First-principles data

LAK on r2SCAN geometries run on amorphous InGaZnO4 of low density (5.24 g/cm³), O atom (neighbours In at 2.12 Å (which has 4 O), In at 2.15 Å (5 O), Zn at 2.15 Å (4 O); 2.22 Å from the defect) at an O vacancy (charge +2; the missing O was bonded to 1 In, 1 Ga and 1 Zn; nearest metals In at 1.8 Å, Zn at 2.1 Å, Ga at 2.5 Å, Zn at 2.8 Å and Zn at 3.1 Å) (remark: such values missed their lab check; a learned potential made the glass; includes a lasting rearrangement of the glass; the sign means little, as η is near 1) finished: C_Q (e²qQ/h) of ¹⁷O = -4.59 MHz, asymmetry parameter η of the electric field gradient tensor = 0.83